DFT results

GGA-PBEsol predicts that the (10-11) surface of ZnBi2O6 (P-31m) (9.7 Å film) has a specific surface energy of 0.62 J/m2. EAM (force field) gives the Pt6AuCu5(001) surface (Immm, No. 71) (11.6 Å slab) a specific surface energy of 2.36 J/m2. GGA-PBEsol gives the ZnSnAsSb(010) surface (Cc, No. 9) (8.6 Å slab) a specific surface energy of 0.56 J/m2. GGA-PBEsol predicts that the Na4InBr5(100) surface (I4/m, No. 87) (14.4 Å slab) has a specific surface energy of 0.18 J/m2. TM predicts that the LaHfSbO6(11-20) surface (P312, No. 149) (10.8 Å slab) (remark: doubtful: it includes the strain energy of another functional's geometry) has a specific surface energy of 1.40 J/m2. GGA-PBEsol predicts that the (110) surface of CaLaZn (I4mm) (5.1 Å film) has a specific surface energy of 0.76 J/m2. GGA-PBEsol gives the K2CuNbS4(100) surface (Fddd, No. 70) (6.9 Å slab) a specific surface energy of 1.09 J/m2. r²SCAN gives the Y2Pd2Ga(100) surface (P4/mbm, No. 127) (11.2 Å slab) a specific surface energy of 1.39 J/m2. r²SCAN+SOC predicts that the (001) surface of SrCaInN (Cmcm) (4.9 Å film) (remark: doubtful: it includes the strain energy of another functional's geometry) has a specific surface energy of 0.62 J/m2. HSE predicts that the InAl4N2P3(11-20) surface (R3m, No. 160) (3.6 Å slab) has a specific surface energy of 0.52 J/m2. SevenNet-0 (machine-learned potential) predicts that the (010) surface of FeRhS4 (P21/c) (11.0 Å film) has a specific surface energy of 0.50 J/m2. r²SCAN+SOC gives the CsLi2Sb(100) surface (Pmmn, No. 59) (19.1 Å slab) (remark: doubtful: it includes the strain energy of another functional's geometry) a specific surface energy of 0.46 J/m2. HSE predicts that the (11-20) surface of Ti2InN (R-3m) (4.6 Å film) (remark: doubtful: it includes the strain energy of another functional's geometry) has a specific surface energy of 1.78 J/m2. PET-OMAD-S (machine-learned potential) predicts that the Au4Al(010) surface (Cmmm, No. 65) (14.6 Å slab) has a specific surface energy of 1.04 J/m2. HSE gives the (001) surface of NiHfAs2 (Pnma) (19.4 Å film) (remark: doubtful: it includes the strain energy of another functional's geometry) a specific surface energy of 1.29 J/m2. PET-OMat-S (machine-learned potential) predicts that the AgGaS2(100) surface (Pmn21, No. 31) (7.8 Å slab) has a specific surface energy of 0.14 J/m2. r²SCAN+D3(BJ)-ATM predicts that the IrSbAs(010) surface (P21/c, No. 14) (9.5 Å slab) has a specific surface energy of 1.51 J/m2. PET-OMat-S (machine-learned potential) gives the CoPd3Ni3(110) surface (Imm2, No. 44) (10.6 Å slab) a specific surface energy of 1.55 J/m2. HSEsol predicts that the CaScPt2Al(100) surface (I-4m2, No. 119) (10.4 Å slab) (remark: doubtful: it includes the strain energy of another functional's geometry) has a specific surface energy of 1.25 J/m2. r²SCAN predicts that the Ti2Ga(001) surface (Cmcm, No. 63) (4.5 Å slab) has a specific surface energy of 1.96 J/m2. PET-OMAD-S (machine-learned potential) predicts that the CuFe2S3(010) surface (Pnma, No. 62) (14.4 Å slab) has a specific surface energy of 0.84 J/m2. HSE gives the Pt5Ge(110) surface (C2/m, No. 12) (13.4 Å slab) (remark: doubtful: it includes the strain energy of another functional's geometry) a specific surface energy of 1.58 J/m2. HISS+SOC gives the IrRhNi2(100) surface (I-4m2, No. 119) (3.6 Å slab) (remark: doubtful: it includes the strain energy of another functional's geometry) a specific surface energy of 2.48 J/m2. GGA-PBEsol gives the Zr2Pt3Si4(110) surface (Cmce, No. 64) (10.1 Å slab) a specific surface energy of 1.63 J/m2.